amorphous InGaZnO4 with 6.9 OH per nm², surface Zn atom (bonded to 4 O; 2.6 Å below the adsorbate-free surface's top heavy atom) beside the adsorbed product of the step O-H* + O-AlEt2* → (O)2AlEt* + C2H6 (earlier: AlEt3 monomer binds at O-H and loses Et as C2H6), coverage 0.86 per nm²; HSE06 ΔSCF on r2SCAN+rVV10 geometries (remark: its lab check passed, but had no case like this; one small patch, and a learned potential made the glass; the surface is metastable, as it has a lower form; the product may have lower forms); binding energy offset of the zinc 2p3/2 photoemission peak from the substrate's own peak: 0.11 eV
hydroxylated wurtzite ZnO(0001) surface with 5.6 OH per nm² in bridge sites, surface Zn atom (bonded to 3 O, and to C of the adsorbate; 1.1 Å below the adsorbate-free surface's top heavy atom) beside intact adsorbed CO, adsorbate coverage of 0.92 per nm²; PBEsol ΔSCF on r2SCAN+rVV10 geometries (remark: the slab has an unscreened polarization field; the slab's own field lowers the top's lines by roughly 0.2 eV against the substrate's; a bond of the surface opens); binding energy offset of the zinc 2p3/2 photoemission peak from the substrate's own peak: 0.14 eV
hydroxylated rutile SnO2(110), with 4.7 terminal OH and 4.7 bridging OH per nm², Zn atom (bonded to 5 O and Sn of the surface) of the adsorbed product of the step O-H* + O-ZnEt* → (O)2Zn* + C2H6 (earlier: ZnEt2 binds at O-H and loses Et as C2H6), coverage 0.78 per nm²; PBEsol ΔSCF on r2SCAN+rVV10 geometries (remark: not checked against measurements; the product may have lower forms); Zn 2p3/2 binding energy shift with respect to the Zn atom bonded to 2 C in ZnEt2 vapour: -0.79 eV
bare zinc-blende ZnS(110), surface Zn atom (bonded to 3 S, and to N of the adsorbate; 0.2 Å below the adsorbate-free surface's top heavy atom) beside intact adsorbed aniline, adsorbate coverage of 0.82 per nm²; HSE06 ΔSCF on r2SCAN+rVV10 geometries (remark: its lab check passed, but had no case like this); binding energy offset of the zinc 2p3/2 photoemission peak from the substrate's own peak: -0.21 eV
TiN(111), with a full layer of NH in the places of the next N, Zn atom (in C2H5Zn; bonded to C, and to 3 N of the surface) of the adsorbed product of the step N-H* + ZnEt2 → N-ZnEt* + C2H6, coverage 1.08 per nm²; PBEsol ΔSCF on r2SCAN+rVV10 geometries (remark: not checked against measurements; an idealized termination; the product may have lower forms; the hole is probably overscreened in this small cell); work-function-corrected Zn 2p3/2 core-level shift relative to Zn bonded to 2 C in gaseous ZnEt2 (adsorbate-free surface Φ added): -4.13 eV
(101) surface of α-cristobalite SiO2 with a single-silanol density of 4.9 nm⁻², Zn atom (in CH3O3Zn; bonded to 2 O, and to 2 O of the surface) of the adsorbed product of the step O-ZnMe* + O3 → O-Zn(OOOMe)* (earlier: ZnMe2 binds at O-H and loses Me as CH4), adsorbate coverage of 0.61 per nm²; r2SCAN ΔSCF on r2SCAN+rVV10 geometries (remark: not checked against measurements; the product may have lower forms); core-level Zn 2p3/2 binding-energy shift (relative to Zn bonded to 2 C in gaseous ZnMe2): -0.45 eV; initial-state part of the Zn 2p3/2 shift (relative to Zn bonded to 2 C in gaseous ZnMe2): -0.22 eV; final-state (screening) part of the Zn 2p3/2 shift (relative to Zn bonded to 2 C in gaseous ZnMe2): -0.23 eV
hydroxyl-terminated bixbyite Y2O3(111) with 3.1 bridging OH groups per square nanometer, Zn atom (in C2H5Zn; bonded to C, and to 2 O of the surface) of the adsorbed product of the step O-H* + ZnEt2 → O-ZnEt* + C2H6, adsorbate coverage of 0.52 per nm²; r2SCAN ΔSCF on r2SCAN+rVV10 geometries (remark: not checked against measurements; the product may have lower forms); Zn 2p3/2 binding energy shift with respect to the Zn atom bonded to 2 C in ZnEt2 vapour: -2.48 eV; initial-state part of the Zn 2p3/2 shift (relative to Zn bonded to 2 C in gaseous ZnEt2): -1.36 eV; final-state (screening) part of the Zn 2p3/2 shift (relative to Zn bonded to 2 C in gaseous ZnEt2): -1.12 eV